Relaxed structures from a DFT study of interstitial O near the interface of amorphous HfO2 on amorphous Al2O3

They can include metastable forms and reference structures, such as a clean host or a free molecule. Learned potentials proposed many of the starting structures, and made any amorphous part.

A periodic cell (Al52Hf40O159), relaxed in HSE06:
251
Lattice="11 0 0 0 11 0 0 0 23.3476" pbc="T T T"
Al 3.323 7.166 0.013
O 0.771 4.524 0.159
Hf 0.054 6.557 0.266
Hf 1.212 9.511 0.321
Hf 4.713 2.306 0.448
O 2.43 0.181 0.514
O 9.685 3.077 0.513
O 3.776 5.46 0.522
O 7.116 7.249 0.636
Hf 8.182 1.841 0.807
Hf 4.515 9.998 0.961
Hf 8.049 8.94 1.075
O 1.754 7.622 1.15
O 10.022 8.206 1.157
O 4.423 7.829 1.329
O 8.588 10.981 1.479
O 7.469 4.97 1.579
O 1.009 1.948 1.673
O 6.307 9.828 1.801
Hf 5.353 5.828 1.861
O 4.396 1.153 2.006
O 5.064 3.761 1.967
O 10.177 5.621 2.008
Hf 0.075 3.769 2.157
O 0.858 9.882 2.318
O 7.045 1.76 2.609
O 3.412 9.933 2.621
Hf 2.351 0.73 2.745
O 1.631 4.427 3.057
Hf 2.877 7.997 3.053
Hf 10.634 8.395 3.142
O 8.419 9.037 3.161
Hf 8.429 5.256 3.307
O 3.884 6.278 3.317
Hf 7.379 10.894 3.363
O 9.535 3.475 3.524
O 6.595 6.456 3.492
Hf 5.288 2.634 3.673
O 1.141 7.237 3.666
O 3.479 1.826 4.136
O 9.387 6.963 4.166
O 7.09 3.974 4.336
O 1.246 0.876 4.426
O 8.944 0.588 4.485
O 4.506 4.227 4.63
Hf 2.602 5.155 4.618
Hf 7.434 7.927 4.727
O 6.357 9.757 4.735
O 3.193 8.553 4.931
O 10.713 9.199 4.959
Hf 8.366 2.528 5.061
O 6.438 1.575 5.167
Hf 10.745 0.136 5.465
O 1.892 3.508 5.566
Hf 5.678 5.562 5.673
O 7.706 6.066 5.795
O 5.729 7.594 5.845
O 1.248 6.052 5.992
Hf 4.613 9.283 6.012
O 4.168 0.271 6.088
Hf 2.614 1.627 6.084
O 9.991 5.058 6.12
Hf 10.435 7.162 6.061
O 10.264 2.105 6.199
O 8.562 8.585 6.223
O 3.76 5.915 6.422
O 1.389 0.026 6.798
O 8.062 3.158 6.933
O 4.33 2.814 7.048
Hf 0.586 4.09 6.981
Hf 5.619 1.235 7.223
O 0.821 8.234 7.247
O 9.86 10.645 7.386
O 6.223 5.002 7.547
Hf 8.381 5.096 7.501
O 7.683 0.813 7.563
Hf 2.431 6.989 7.583
Hf 7.893 9.827 7.568
O 5.854 10.086 7.686
O 1.59 2.405 7.821
O 3.658 8.682 7.808
O 9.559 6.884 7.861
Hf 9.387 1.8 8.101
O 1.549 5.261 8.303
Hf 0.602 9.961 8.322
O 10.04 3.805 8.43
O 3.87 0.743 8.668
Hf 4.86 4.013 8.689
O 5.972 2.343 8.989
O 8.327 9.203 9.349
O 10.971 0.811 9.354
O 4.131 5.893 9.388
Hf 4.277 9.866 9.402
Hf 2.236 1.648 9.589
O 8.337 5.467 9.559
O 3.145 3.516 9.693
O 1.987 7.297 9.721
O 2.094 10.314 9.713
Hf 9.376 7.319 9.853
O 10.887 8.739 9.867
O 8.858 2.183 10.019
O 5.794 8.433 10.047
Hf 2.141 5.282 10.226
Hf 9.568 4.055 10.538
O 5.834 10.911 10.452
O 0.737 3.867 10.568
Hf 5.629 1.858 10.935
O 5.595 3.952 10.881
Hf 4.63 7.068 10.928
O 10.47 6.08 11.029
O 3.569 8.839 11.133
Hf 7.258 9.607 11.081
O 3.733 1.507 11.234
Hf 1.46 8.834 11.208
Hf 10.236 0.854 11.302
O 1.306 1.499 11.534
O 8.372 7.87 11.509
O 8.283 0.255 11.784
O 3.043 6.131 11.909
O 10.179 2.717 12.122
O 8.254 4.414 12.114
O 6.193 6.424 12.068
O 0.053 10.136 12.084
Al 0.875 3.224 12.226
Al 6.521 4.67 12.154
Al 2.755 1.246 12.714
O 6.535 2.071 12.757
Al 10.714 6.285 12.779
O 1.009 7.537 12.826
Al 7.505 7.304 12.985
O 6.818 9.053 12.995
O 0.697 4.835 13.099
O 2.152 10.579 13.287
Al 8.195 1.309 13.354
O 2.208 2.887 13.372
O 4.325 0.646 13.588
O 9.056 6.339 13.604
Al 2.561 6.794 13.56
O 9.905 0.748 13.671
Al 0.389 10.672 13.89
Al 8.406 4.515 14.021
O 6.6 4.563 13.959
O 3.5 8.31 13.988
O 4.256 6.081 14.108
Al 5.719 1.434 14.22
O 8.677 2.783 14.343
Al 3.603 10.104 14.27
O 7.112 0.381 14.522
O 3.996 4.772 14.628
Al 1.662 4.16 14.668
Al 6.879 9.619 14.677
O 6.743 7.318 14.752
Al 10.294 2.12 14.945
O 0.887 1.174 14.978
Al 4.874 7.609 14.978
O 1.902 5.983 15.07
O 10.856 9.614 15.212
O 10.908 3.83 15.321
Al 5.524 4.287 15.288
O 5.204 9.494 15.299
O 5.389 2.527 15.575
O 8.272 9.123 15.64
O 8.465 5.17 15.821
O 3.218 10.921 15.809
Al 8.25 7.244 15.878
O 2.416 3.2 16.024
Al 2.224 1.378 16.074
O 10.024 7.044 16.214
O 9.684 1.193 16.335
Al 10.32 5.169 16.435
Al 9.351 10.39 16.368
Al 0.091 8.428 16.503
O 4.328 7.186 16.596
Al 2.345 6.259 16.81
O 5.92 4.819 16.94
Al 4.355 10.287 17.065
O 1.661 7.914 17.174
Al 5.617 2.257 17.359
Al 7.71 4.679 17.398
O 0.791 5.483 17.37
O 7.324 2.827 17.497
O 7.392 7.083 17.469
Al 8.607 1.633 17.615
O 10.391 9.674 17.637
O 8.053 10.97 17.62
O 5.435 0.579 17.661
Al 5.637 7.515 17.748
O 2.559 1.552 17.779
Al 2.569 3.39 17.803
O 3.235 5.143 17.927
O 9.632 4.389 17.957
O 5.503 9.216 17.959
O 2.95 10.068 18.206
O 4.459 3.117 18.461
Al 4.939 4.926 18.489
Al 6.759 10.318 18.618
Al 2.118 8.653 18.71
O 1.196 3.522 18.966
Al 0.208 5.027 19.037
O 7.671 5.134 19.132
O 9.236 2.035 19.183
O 5.343 6.547 19.154
Al 10.709 10.362 19.244
Al 2.704 0.505 19.274
Al 8.012 7.012 19.28
O 7.579 8.899 19.446
O 0.875 0.625 19.55
O 9.722 6.96 19.536
Al 8.859 3.831 19.616
O 0.706 8.995 19.711
O 3.086 7.916 19.945
O 1.126 6.266 19.97
O 6.731 0.419 20.125
Al 1.005 2.289 20.212
O 2.757 1.98 20.327
O 5.363 4.434 20.29
Al 3.978 3.206 20.427
O 9.47 10.751 20.407
Al 8.296 1.256 20.54
Al 0.016 7.566 20.483
O 3.815 10.642 20.528
O 10.301 4.244 20.563
O 7.85 3.016 20.847
Al 2.708 6.314 20.783
Al 5.755 6.103 20.976
O 7.263 7.039 20.994
O 2.991 4.54 21.127
Al 4.006 8.888 21.142
Al 7.25 8.782 21.164
Al 5.306 0.314 21.271
O 5.086 2.251 21.437
Al 6.412 3.493 21.639
O 5.668 9.395 21.575
O 4.345 6.97 21.71
O 0.496 2.422 21.92
O 0.087 8.101 22.192
Al 9.556 10.621 22.151
O 8.508 1.016 22.318
Al 10.4 3.882 22.367
O 6.444 5.108 22.382
O 1.955 6.358 22.427
O 8.38 9.32 22.433
O 9.458 5.548 22.73
O 3.137 8.976 22.772
Al 2.52 4.582 22.902
O 0.089 10.959 22.889
O 5.186 0.416 23.046
O 2.848 2.822 23.235
Al 1.373 1.576 23.285
O 6.642 2.74 23.3
Al 7.792 5.737 23.336

A periodic cell (Al52Hf40O159, charge -2), relaxed in HSE06:
251
Lattice="11 0 0 0 11 0 0 0 23.3476" pbc="T T T"
Al 3.318 7.181 0.038
O 0.77 4.526 0.137
Hf 0.054 6.547 0.288
Hf 1.195 9.539 0.336
Hf 4.715 2.272 0.413
O 2.4 0.206 0.489
O 9.696 3.04 0.511
O 3.752 5.48 0.544
O 7.034 7.237 0.679
Hf 8.193 1.784 0.799
Hf 4.498 9.997 0.997
Hf 8.009 8.923 1.093
O 1.712 7.631 1.186
O 9.953 8.146 1.173
O 4.407 7.848 1.348
O 8.582 10.927 1.463
O 7.536 4.991 1.586
O 1.006 1.961 1.666
Hf 5.415 5.821 1.8
O 6.287 9.829 1.829
O 5.088 3.739 1.941
O 4.401 1.104 1.974
O 10.218 5.615 2.02
Hf 0.055 3.763 2.15
O 0.765 9.904 2.297
O 7.063 1.738 2.574
O 3.323 9.92 2.613
Hf 2.361 0.758 2.738
O 1.638 4.405 3.042
Hf 2.868 7.97 3.094
Hf 10.59 8.4 3.146
O 8.407 9.029 3.179
O 3.865 6.257 3.285
Hf 8.428 5.265 3.353
Hf 7.348 10.887 3.412
O 9.544 3.469 3.528
O 6.596 6.438 3.468
Hf 5.343 2.648 3.659
O 1.109 7.247 3.762
O 3.514 1.851 4.102
O 9.418 6.969 4.166
O 7.081 3.922 4.325
O 8.989 0.53 4.434
O 1.279 0.864 4.399
O 4.542 4.259 4.623
Hf 2.644 5.074 4.56
Hf 7.461 7.895 4.744
O 6.312 9.688 4.706
O 3.268 8.511 4.942
Hf 8.407 2.467 5.029
O 10.75 9.158 5.005
O 6.502 1.473 5.06
Hf 10.791 0.125 5.464
O 1.906 3.484 5.541
Hf 5.783 5.489 5.737
O 7.799 5.972 5.682
O 5.734 7.495 5.861
Hf 10.761 7.175 6.039
Hf 4.67 9.266 6.045
O 4.184 0.233 6.086
Hf 2.674 1.626 6.077
O 10.287 2.042 6.136
O 10.236 5.132 6.104
O 1.571 6.059 6.085
O 8.49 8.637 6.224
O 1.427 0.031 6.766
O 8.19 3.211 6.844
O 4.35 2.79 6.912
O 4.007 5.598 6.895
Hf 0.763 4.144 7.072
Hf 5.613 1.256 7.287
O 1.034 8.203 7.331
O 9.91 10.652 7.388
O 7.72 0.876 7.527
Hf 8.564 5.133 7.454
O 6.451 5.018 7.592
Hf 7.939 9.877 7.584
O 5.91 10.093 7.67
O 1.668 2.411 7.813
O 9.69 6.961 7.777
Hf 2.658 6.924 7.861
O 3.769 8.675 7.88
Hf 9.451 1.816 8.058
Hf 0.677 9.967 8.327
O 10.144 3.811 8.376
O 1.572 5.285 8.477
Hf 4.806 4.245 8.556
O 3.969 0.815 8.692
O 5.966 2.508 8.866
O 10.995 0.854 9.34
O 8.35 9.185 9.341
O 8.498 5.492 9.499
O 4.053 5.993 9.512
Hf 4.328 9.925 9.46
Hf 2.229 1.69 9.643
O 2.121 10.427 9.643
O 3.281 3.499 9.714
Hf 9.487 7.335 9.823
O 1.978 7.289 9.937
O 10.937 8.798 9.868
O 8.915 2.235 9.959
O 5.765 8.531 10.236
O 5.946 0.016 10.364
Hf 2.275 5.306 10.423
O 0.902 3.719 10.524
Hf 9.677 4.061 10.508
Hf 5.518 1.967 10.781
O 5.635 4.043 10.793
O 10.589 6.039 10.99
O 3.471 9.052 11.114
Hf 7.313 9.626 11.082
O 3.683 1.428 11.244
Hf 10.196 0.86 11.271
Hf 1.44 8.882 11.326
Hf 4.631 7.372 11.482
O 8.511 7.885 11.467
O 1.291 1.38 11.598
O 8.266 0.339 11.7
O 8.317 4.384 12.017
Al 6.614 4.766 11.984
O 6.386 6.5 12.049
O 10.225 2.698 12.106
O 10.934 10.12 12.094
Al 0.937 3.117 12.191
O 3.145 6.076 12.182
O 6.403 2.017 12.639
Al 2.742 1.089 12.74
Al 10.786 6.235 12.755
O 1.062 7.498 12.865
O 0.701 4.731 13.016
Al 7.665 7.364 12.999
O 7.207 9.16 13.052
O 4.64 8.274 13.242
O 2.092 10.343 13.224
Al 8.055 1.288 13.292
O 2.281 2.855 13.348
O 9.133 6.264 13.536
O 4.232 0.517 13.609
O 9.771 0.706 13.656
O 6.56 4.569 13.775
Al 2.647 6.757 13.848
Al 8.355 4.507 13.934
Al 0.294 10.636 13.858
Al 5.568 1.476 14.136
O 8.58 2.769 14.25
Al 3.548 9.831 14.274
O 6.981 0.441 14.521
Al 1.493 4.034 14.606
O 4.286 5.905 14.633
O 6.858 7.368 14.731
Al 6.844 9.646 14.709
O 0.852 1.193 14.802
Al 10.186 2.074 14.822
O 3.006 8.162 14.918
Al 5.342 4.579 15.001
Al 4.875 7.618 15.037
O 1.719 5.776 15.072
O 10.791 3.764 15.244
O 10.726 9.695 15.236
O 5.16 2.774 15.316
O 5.171 9.54 15.386
O 3.091 10.906 15.741
O 8.36 5.142 15.756
O 8.146 9.21 15.848
Al 8.219 7.287 15.92
Al 2.135 1.361 16.005
O 2.337 3.21 15.984
O 9.975 7.076 16.137
O 9.705 1.28 16.323
Al 10.08 4.97 16.394
Al 10.932 8.516 16.501
Al 9.221 10.528 16.451
O 5.758 4.777 16.773
Al 1.782 6.227 16.763
O 4.955 7.352 16.857
Al 4.292 10.35 16.946
Al 5.393 2.655 17.157
O 1.442 7.896 17.246
O 5.206 0.894 17.439
Al 7.538 4.682 17.369
Al 8.666 1.984 17.547
O 7.12 2.867 17.478
O 0.389 5.433 17.465
O 7.55 6.89 17.531
O 7.984 0.264 17.608
O 2.36 1.558 17.732
O 9.346 3.9 17.712
O 3.014 5.379 17.664
Al 4.693 5.847 17.744
O 10.281 9.754 17.677
Al 2.518 3.404 17.776
O 5.544 9.58 18.054
Al 6.142 7.949 18.152
O 2.921 10.081 18.167
Al 6.474 0.013 18.372
O 4.234 3.292 18.395
Al 2.098 8.666 18.695
O 1.204 3.626 19.002
O 7.763 5.044 19.148
Al 2.666 0.537 19.232
O 9.192 1.966 19.238
Al 0.207 5.127 19.219
O 5.414 6.618 19.202
Al 10.671 10.414 19.265
Al 8.13 6.78 19.387
O 7.471 8.512 19.386
O 0.845 0.657 19.618
Al 8.837 3.715 19.623
O 9.858 6.759 19.608
O 0.679 9.027 19.705
O 3.1 7.957 19.931
O 1.228 6.329 19.988
O 6.64 0.548 20.067
Al 1.061 2.339 20.215
O 2.802 2.032 20.254
Al 4.069 3.297 20.281
O 5.503 4.362 20.41
O 9.371 10.643 20.4
O 10.285 4.226 20.538
Al 0.086 7.594 20.518
O 3.763 10.663 20.52
Al 8.258 1.217 20.562
Al 2.793 6.352 20.812
O 7.918 3.002 20.98
Al 5.748 6.012 20.99
O 3.039 4.575 21.107
Al 7.219 8.643 21.13
Al 4.002 8.921 21.131
O 7.341 6.867 21.161
Al 5.25 0.348 21.251
O 5.039 2.232 21.458
O 5.685 9.394 21.465
Al 6.406 3.477 21.686
O 4.361 6.98 21.717
O 0.509 2.44 21.915
Al 9.502 10.518 22.146
O 0.075 8.11 22.212
O 8.447 0.907 22.321
Al 10.373 3.874 22.373
O 1.963 6.38 22.433
O 8.33 9.213 22.418
O 6.34 5.069 22.56
O 9.457 5.53 22.735
O 3.139 8.98 22.778
Al 2.54 4.597 22.881
O 0.032 10.906 22.86
O 5.161 0.358 23.026
O 2.846 2.843 23.244
Al 1.398 1.631 23.283
O 6.646 2.665 23.317
Al 7.771 5.77 23.302

A periodic cell (Al52Hf40O159, charge -1, net moment 1 μB), relaxed in HSE06:
251
Lattice="11 0 0 0 11 0 0 0 23.3476" pbc="T T T"
Al 3.313 7.177 0.039
O 0.765 4.522 0.135
Hf 0.055 6.544 0.28
Hf 1.198 9.53 0.338
Hf 4.705 2.272 0.419
O 2.405 0.196 0.507
O 9.691 3.04 0.513
O 3.749 5.475 0.542
O 7.04 7.236 0.681
Hf 8.189 1.786 0.81
Hf 4.498 9.995 1.001
Hf 8.015 8.919 1.091
O 1.717 7.623 1.183
O 9.967 8.157 1.164
O 4.405 7.849 1.346
O 8.578 10.93 1.48
O 7.535 4.988 1.588
O 0.996 1.949 1.672
Hf 5.412 5.82 1.798
O 6.29 9.825 1.829
O 5.086 3.743 1.948
O 4.405 1.113 1.987
O 10.22 5.622 2.021
Hf 0.048 3.758 2.142
O 0.789 9.881 2.311
O 7.075 1.742 2.61
O 3.347 9.925 2.637
Hf 2.363 0.755 2.744
O 1.64 4.392 3.026
Hf 2.871 7.976 3.092
Hf 10.604 8.373 3.14
O 8.412 9.015 3.177
O 3.865 6.26 3.282
Hf 8.424 5.261 3.35
Hf 7.357 10.874 3.4
O 9.538 3.468 3.526
O 6.597 6.441 3.473
Hf 5.332 2.658 3.667
O 1.123 7.218 3.752
O 3.506 1.859 4.11
O 9.418 6.961 4.178
O 7.075 3.931 4.333
O 1.28 0.857 4.411
O 8.975 0.524 4.458
Hf 2.618 5.09 4.537
O 4.524 4.271 4.632
Hf 7.46 7.892 4.747
O 6.326 9.695 4.722
Hf 8.398 2.468 5.029
O 3.26 8.492 4.957
O 10.756 9.151 4.993
O 6.476 1.505 5.111
Hf 10.787 0.116 5.464
O 1.895 3.495 5.54
Hf 5.768 5.497 5.742
O 7.786 5.98 5.703
O 5.732 7.503 5.868
Hf 10.711 7.179 6.046
Hf 4.664 9.269 6.038
O 4.176 0.237 6.082
Hf 2.662 1.633 6.076
O 10.286 2.041 6.139
O 10.211 5.131 6.108
O 1.543 6.063 6.083
O 8.513 8.619 6.229
O 1.422 0.034 6.785
O 4.337 2.798 6.926
O 8.184 3.202 6.854
O 3.999 5.614 6.925
Hf 0.747 4.151 7.06
Hf 5.622 1.26 7.243
O 1.009 8.21 7.327
O 9.908 10.644 7.393
O 7.721 0.866 7.531
Hf 8.545 5.126 7.463
O 6.436 5.005 7.598
Hf 7.934 9.868 7.578
O 5.9 10.104 7.673
O 1.654 2.423 7.815
Hf 2.624 6.943 7.817
O 9.681 6.951 7.8
O 3.756 8.678 7.877
Hf 9.447 1.814 8.053
Hf 0.669 9.969 8.334
O 10.132 3.813 8.383
O 1.568 5.301 8.47
Hf 4.803 4.222 8.554
O 3.933 0.81 8.682
O 5.95 2.487 8.864
O 0.005 0.848 9.343
O 8.355 9.193 9.343
Hf 4.317 9.933 9.443
O 8.477 5.493 9.512
Hf 2.235 1.689 9.626
O 4.106 6.001 9.569
O 3.241 3.532 9.709
O 2.122 10.396 9.682
Hf 9.472 7.337 9.83
O 2.02 7.293 9.93
O 10.945 8.779 9.88
O 8.909 2.22 9.965
O 5.779 8.506 10.171
Hf 2.223 5.287 10.406
O 5.923 10.997 10.38
O 0.854 3.74 10.533
Hf 9.653 4.058 10.506
Hf 5.549 1.959 10.786
O 5.633 4.031 10.788
O 10.584 6.046 10.99
O 3.518 9 11.128
Hf 7.299 9.623 11.073
O 3.699 1.468 11.235
Hf 4.607 7.255 11.24
Hf 10.206 0.857 11.269
Hf 1.462 8.884 11.317
O 8.48 7.889 11.481
O 1.297 1.409 11.588
O 8.274 0.313 11.712
O 8.303 4.398 12.024
Al 6.596 4.758 11.993
O 6.321 6.5 12.039
O 10.207 2.695 12.111
O 10.965 10.126 12.097
Al 0.916 3.132 12.198
O 3.159 6.035 12.154
O 6.441 2.041 12.637
Al 2.75 1.14 12.725
Al 10.77 6.247 12.755
O 1.079 7.479 12.851
O 0.692 4.746 13.032
Al 7.622 7.354 12.992
O 7.08 9.138 13.039
O 2.129 10.398 13.216
Al 8.084 1.304 13.286
O 2.274 2.878 13.348
O 4.643 8.252 13.281
O 9.113 6.279 13.537
O 4.259 0.577 13.602
O 9.788 0.71 13.659
O 6.555 4.576 13.782
Al 2.65 6.674 13.783
Al 8.352 4.515 13.938
Al 0.319 10.652 13.856
Al 5.605 1.52 14.137
O 8.591 2.78 14.259
Al 3.594 9.952 14.26
O 7.001 0.465 14.515
Al 1.491 4.037 14.62
O 4.287 5.905 14.632
O 6.85 7.337 14.736
O 3.104 8.188 14.682
Al 6.849 9.689 14.705
O 0.862 1.206 14.81
Al 10.194 2.078 14.834
Al 5.342 4.58 15.015
Al 4.956 7.585 15.049
O 1.742 5.791 15.081
O 10.77 9.688 15.221
O 5.166 2.783 15.328
O 10.798 3.769 15.257
O 5.176 9.555 15.375
O 3.103 10.913 15.744
O 8.362 5.152 15.76
O 8.165 9.212 15.801
Al 8.232 7.276 15.913
Al 2.137 1.371 16.015
O 2.342 3.218 15.995
O 9.988 7.075 16.133
O 9.711 1.276 16.326
Al 10.075 4.963 16.405
Al 9.224 10.528 16.449
Al 10.946 8.514 16.489
O 5.762 4.792 16.778
Al 1.774 6.198 16.786
O 4.927 7.358 16.857
Al 4.303 10.362 16.962
Al 5.394 2.651 17.171
O 1.501 7.904 17.179
O 5.215 0.893 17.448
Al 7.538 4.675 17.372
Al 8.669 1.983 17.549
O 7.12 2.865 17.475
O 0.376 5.438 17.481
O 7.55 6.911 17.525
O 7.986 0.256 17.599
O 2.374 1.554 17.736
O 9.342 3.887 17.707
O 3.014 5.37 17.68
O 10.286 9.745 17.664
Al 2.524 3.397 17.794
Al 4.691 5.845 17.758
O 5.556 9.579 18.045
Al 6.146 7.949 18.161
O 2.93 10.08 18.161
Al 6.486 0.007 18.385
O 4.242 3.293 18.402
Al 2.115 8.656 18.678
O 1.2 3.619 19.005
O 7.769 5.048 19.141
Al 2.672 0.53 19.24
O 9.184 1.964 19.241
Al 0.206 5.122 19.235
O 5.419 6.62 19.202
Al 10.677 10.407 19.258
Al 8.134 6.784 19.392
O 7.472 8.516 19.393
O 0.851 0.649 19.615
Al 8.832 3.713 19.629
O 9.861 6.759 19.612
O 0.687 9.014 19.672
O 3.11 7.952 19.923
O 1.236 6.331 19.979
O 6.648 0.544 20.075
Al 1.063 2.331 20.22
O 2.806 2.031 20.253
Al 4.074 3.295 20.291
O 5.508 4.362 20.415
O 9.385 10.643 20.402
O 10.28 4.226 20.541
Al 0.095 7.597 20.514
O 3.769 10.658 20.518
Al 8.264 1.217 20.574
Al 2.796 6.348 20.813
O 7.919 3.003 20.99
Al 5.75 6.011 20.999
O 3.04 4.571 21.108
Al 7.222 8.643 21.139
Al 4.004 8.916 21.134
O 7.343 6.866 21.163
Al 5.252 0.344 21.259
O 5.042 2.23 21.462
O 5.686 9.393 21.474
Al 6.406 3.475 21.696
O 4.36 6.979 21.718
O 0.503 2.435 21.915
Al 9.517 10.52 22.148
O 0.085 8.12 22.205
O 8.457 0.906 22.332
Al 10.369 3.869 22.373
O 1.958 6.375 22.429
O 8.339 9.217 22.42
O 6.338 5.069 22.569
O 9.457 5.53 22.735
O 3.135 8.978 22.776
Al 2.536 4.588 22.882
O 0.045 10.92 22.87
O 5.155 0.359 23.033
O 2.836 2.833 23.246
Al 1.381 1.609 23.288
O 6.641 2.66 23.329
Al 7.773 5.769 23.304
